{"compound": "Ti", "space_group": "P63/mmc", "system": "Mg on Ti's site at the prismatic ⟨a⟩ edge dislocation, Burgers vector 1/3⟨11-20⟩, line along [0001], glide plane (1-100), one defect per 9.2 Å of line", "method": "DFT-PBEsol", "remark": "the same calculation in r2SCAN missed its lab check in other metals", "binding energy to the dislocation (positive if they attract) [eV]": 0.22}
{"compound": "Ir", "space_group": "Fm3̄m", "system": "platinum replacing iridium at the 60-degree (1/2)⟨110⟩ dislocation, b = 1/2⟨110⟩, line direction ⟨110⟩, slip plane (111), defect spacing of 8.1 Å along the line", "method": "r²SCAN on PBEsol geometries", "remark": "this method missed its lab check in other metals", "binding energy to the dislocation (positive if they attract) [eV]": 0.33}
{"compound": "SiC", "space_group": "P6₃mc", "system": "carbon interstitial at the 90-degree Si-core basal-plane Shockley partial, 4H polytype, Burgers vector 1/3⟨1-100⟩, line along ⟨11-20⟩, glide plane (0001), core structure: glide set, with the double-period reconstruction, one defect per 12.3 Å of line", "method": "HSE06 on r²SCAN geometries", "remark": "the same calculation in r2SCAN missed its lab check in Si; the core shifts or is rebuilt, so it depends on the defects' spacing", "binding energy to the dislocation (positive if they attract, Fermi level 0.6 eV above the valence band) [eV]": 3.65, "binding energy to the dislocation (positive if they attract, Fermi level 2.91 eV above the valence band) [eV]": 4.14}
{"compound": "Ta", "space_group": "Im3̄m", "system": "substitutional Ru (Ta site) at the 1/2⟨111⟩ dislocation of screw character, b = 1/2⟨111⟩, ξ ∥ ⟨111⟩, defect repeated periodically every 8.5 Å along the line", "method": "DFT-PBEsol", "remark": "the same calculation in r2SCAN missed its lab check; only the best place tried, as it's hardly bound or is repelled", "binding energy to the dislocation (positive if they attract) [eV]": -0.04}
{"compound": "Si", "space_group": "Fd3̄m", "system": "tin on the silicon site at the undissociated screw dislocation, Burgers vector 1/2⟨110⟩, line along ⟨110⟩, core structure: glide set, reconstructed with a double period, one defect per 15.4 Å of line", "method": "DFT-r2SCAN", "remark": "this method missed its lab check", "binding energy to the dislocation (positive if they attract, Fermi level 0.21 eV above the valence band) [eV]": 0.31, "binding energy to the dislocation (positive if they attract, Fermi level 0.57 eV above the valence band) [eV]": 0.31}
{"compound": "GaN", "space_group": "P6₃mc", "system": "Ga vacancy at the threading edge (a-type) dislocation, Burgers vector 1/3⟨11-20⟩, line along [0001], glide plane (1-100), core structure: 5/7 ring, one defect per 10.4 Å of line", "method": "DFT-r2SCAN", "remark": "this method missed its lab check in Si", "binding energy to the dislocation (positive if they attract, Fermi level 1.14 eV above the valence band) [eV]": 5.29, "binding energy to the dislocation (positive if they attract, Fermi level 1.99 eV above the valence band) [eV]": 3.64}
{"compound": "AlN", "space_group": "P63mc", "system": "Al vacancy at the threading mixed (a+c) dislocation, Burgers vector 1/3⟨11-23⟩, line along [0001], glide plane (1-100), lowest core structure found, one defect per 10.0 Å of line", "method": "dielectric-dependent r²SCAN hybrid on r²SCAN geometries", "remark": "the same calculation in r2SCAN missed its lab check in Si; the core shifts or is rebuilt, so it depends on the defects' spacing; may not be converged with the cell's size", "binding energy to the dislocation (positive if they attract, Fermi level at mid-gap, charge -1 at the core and -2 in the bulk) [eV]": 5.85}
{"compound": "Mo", "space_group": "Im3̄m", "system": "substitutional S (Mo site) at the mixed-character 1/2⟨111⟩ dislocation with 71° between line and Burgers vector, b = 1/2⟨111⟩, line direction ⟨111⟩, slip plane (110), defect spacing of 8.1 Å along the line", "method": "RPBE on PBEsol geometries", "remark": "the same calculation in r2SCAN missed its lab check in other metals", "binding energy to the dislocation (positive if they attract) [eV]": 1.81}
{"compound": "W", "space_group": "Im3̄m", "system": "substitutional Cr (W site) at the 1/2⟨111⟩ dislocation of screw character, b = 1/2⟨111⟩, ξ ∥ ⟨111⟩, defect repeated periodically every 8.2 Å along the line", "method": "DFT-PBEsol", "remark": "the same calculation in r2SCAN missed its lab check", "binding energy to the dislocation (positive if they attract) [eV]": 0.18}
{"compound": "Ge", "space_group": "Fd3̄m", "system": "Ge interstitial at the 90° Shockley partial dislocation, Burgers vector 1/6⟨112⟩, line along ⟨110⟩, glide plane (111), core structure: glide set, with the double-period reconstruction, one defect per 16.1 Å of line", "method": "HSE06 on r²SCAN geometries", "remark": "the same calculation in r2SCAN missed its lab check in Si; an electronic state is unsure", "binding energy to the dislocation (positive if they attract, charge 0) [eV]": 2.06}
{"compound": "Co", "space_group": "P6₃/mmc", "system": "Co-site W at an ⟨a⟩ edge dislocation of the prismatic slip system, b = 1/3⟨11-20⟩, ξ ∥ [0001], gliding on (11̄00), periodic images of the defect 8.2 Å apart along the line", "method": "RPBE", "remark": "the same calculation in r2SCAN missed its lab check in other metals", "binding energy to the dislocation (positive if they attract) [eV]": 0.36}
{"compound": "GaAs", "space_group": "F4̄3m", "system": "Cu substituting for Ga at the As core of a 90° Shockley partial, Burgers vector 1/6⟨112⟩, line along ⟨110⟩, glide plane (111), core structure: glide set, with the double-period reconstruction, one defect per 16.0 Å of line", "method": "HSE06 on r²SCAN geometries", "remark": "the same calculation in r2SCAN missed its lab check in Si; includes the potential of a charged line, which depends on the cell", "binding energy to the dislocation (positive if they attract, charge -2) [eV]": 1.18}
{"compound": "Rh", "space_group": "Fm3̄m", "system": "C on an interstitial site at the 90° (edge) 1/2⟨110⟩ dislocation, b = 1/2⟨110⟩, line direction ⟨112⟩, slip plane (111), defect spacing of 9.3 Å along the line", "method": "DFT-PBEsol", "remark": "the same calculation in r2SCAN missed its lab check in other metals", "binding energy to the dislocation (positive if they attract) [eV]": 0.75}
{"compound": "InP", "space_group": "F4̄3m", "system": "gallium on the phosphorus site at the undissociated screw dislocation, Burgers vector 1/2⟨110⟩, line along ⟨110⟩, core structure: glide set, reconstructed with a double period, one defect per 16.7 Å of line", "method": "DFT-r2SCAN", "remark": "this method missed its lab check in Si", "binding energy to the dislocation (positive if they attract, charge 0) [eV]": 1.71, "binding energy to the dislocation (positive if they attract, charge -1) [eV]": 1.39}
{"compound": "Cu", "space_group": "Fm3̄m", "system": "substitutional Cr on the Cu site at the 1/2⟨110⟩ edge dislocation, b = 1/2⟨110⟩, line direction ⟨112⟩, slip plane (111), defect spacing of 8.7 Å along the line", "method": "RPBE on PBEsol geometries", "remark": "the same calculation in r2SCAN missed its lab check", "binding energy to the dislocation (positive if they attract) [eV]": 0.12}
{"compound": "Al", "space_group": "Fm3̄m", "system": "magnesium replacing aluminum at the 60-degree (1/2)⟨110⟩ dislocation, b = 1/2⟨110⟩, line direction ⟨110⟩, slip plane (111), defect spacing of 8.5 Å along the line", "method": "RPBE on PBEsol geometries", "remark": "the same calculation in r2SCAN missed its lab check", "binding energy to the dislocation (positive if they attract) [eV]": 0.18}
{"compound": "GaP", "space_group": "F4̄3m", "system": "Ni interstitial at the P-core 30° Shockley partial dislocation, Burgers vector 1/6⟨112⟩, line along ⟨110⟩, glide plane (111), core structure: glide set, with its core atoms paired along the line, one defect per 15.4 Å of line", "method": "DFT-r2SCAN", "remark": "this method missed its lab check in Si; includes the potential of a charged line, which depends on the cell", "binding energy to the dislocation (positive if they attract, Fermi level 0.29 eV above the valence band) [eV]": 0.70, "binding energy to the dislocation (positive if they attract, Fermi level 1 eV above the valence band) [eV]": 0.96}
{"compound": "Ru", "space_group": "P63/mmc", "system": "Rh on Ru's site at the basal ⟨a⟩ edge dislocation, Burgers vector 1/3⟨11-20⟩, line along ⟨1-100⟩, glide plane (0001), one defect per 9.3 Å of line", "method": "DFT-PBEsol", "remark": "the same calculation in r2SCAN missed its lab check in other metals", "binding energy to the dislocation (positive if they attract) [eV]": 0.24}
{"compound": "Nb", "space_group": "Im3̄m", "system": "substitutional Si on the Nb site at the 1/2⟨111⟩ edge dislocation, b = 1/2⟨111⟩, line direction ⟨112⟩, slip plane (110), defect spacing of 8.0 Å along the line", "method": "DFT-PBEsol", "remark": "the same calculation in r2SCAN missed its lab check in other metals", "binding energy to the dislocation (positive if they attract) [eV]": 0.71}